According to DFT-r2SCAN, C54 TiSi2 with Co substituted on Ti sites at the (131) twin boundary (substituting for Ti 0.4 Å from the boundary plane, one solute atom per 0.73 nm², with a the shortest axis and c the longest) (remark: not checked against measurements) has a segregation energy relative to a substitutional site in bulk TiSi2 (negative = favorable segregation) of 0.02 eV.
At the r²SCAN+rVV10 level, Ru_Ti at the coincidence-site interface between C54 TiSi2(001) and bilayer graphene (substituting for Ti 3.7 Å from the interface plane, one solute atom per 0.59 nm², matched at 1:4 surface cells, rotated by 0.1°, graphene strained by -2.8% and -3.4%, with a the shortest axis and c the longest) (remark: not checked against measurements; an idealized interface, with no sites tried inside the graphene) shows a segregation energy relative to a substitutional site in bulk TiSi2 (negative = favorable segregation) of 0.58 eV.
According to DFT-r2SCAN, substitutional Sb on a Si site at the C54 TiSi2(001)/N-terminated TiN(111) coincidence interface (substituting for Si 2.2 Å from the interface plane, one solute atom per 1.38 nm², matched at 7:19 surface cells, rotated by 4.2°, TiN strained by -3.1% and -3.6%, with a the shortest axis and c the longest) (remark: not checked against measurements; an idealized interface, with no sites tried inside the TiN) has a segregation energy relative to a substitutional site in bulk TiSi2 (negative = favorable segregation) of -0.68 eV.
At the DFT-r2SCAN level, S substituting for Ti at the coincidence interface of C54 TiSi2(001) with N-terminated wurtzite AlN(000-1) (substituting on the most compressed Ti site, one solute atom per 0.79 nm², matched at 4:9 surface cells, rotated by 0.1°, AlN strained by 2.5% and 1.9%, with a the shortest axis and c the longest) (remark: not checked against measurements; an idealized interface, with no sites tried inside the AlN) shows a segregation energy relative to a substitutional site in bulk TiSi2 (negative = favorable segregation) of -1.85 eV.
According to DFT-r2SCAN, the W_Si substitutional defect at the coherent heterointerface of C54 TiSi2(001) and α-quartz SiO2(0001) (O-terminated) (substituting on the most open Si site, one solute atom per 0.59 nm², matched at 1:1 surface cells, rotated by 0.1°, SiO2 strained by -2.9% and -3.4%, with a the shortest axis and c the longest) (remark: not checked against measurements; an idealized interface, with no sites tried inside the SiO2; may not be fully relaxed) has a segregation energy relative to a substitutional site in bulk TiSi2 (negative = favorable segregation) of -0.41 eV.
According to DFT-r2SCAN, tungsten substituted on a Ti site at the CSL interface between C54-type TiSi2(001) and Ru(0001) (one solute atom per 0.79 nm², matched at 1:3 surface cells, rotated by 29.9°, Ru strained by 2% and 1.4%, with a the shortest axis and c the longest) (remark: not checked against measurements; an idealized interface, with no sites tried inside the Ru) has a segregation energy at the most stable site, relative to a substitutional site in bulk TiSi2 (negative = favorable segregation) of 0.10 eV.
At the DFT-r2SCAN level, phosphorus substituted on a Si site at the CSL interface between C54-type TiSi2(001) and Ta-terminated WC-type TaN(0001) (one solute atom per 1.38 nm², matched at 7:19 surface cells, rotated by 4.2°, TaN strained by -1.2% and -1.8%, with a the shortest axis and c the longest) (remark: not checked against measurements; an idealized interface, with no sites tried inside the TaN; the host has moments that may be an artifact) shows a segregation energy at the most stable site, relative to a substitutional site in bulk TiSi2 (negative = favorable segregation) of -0.70 eV.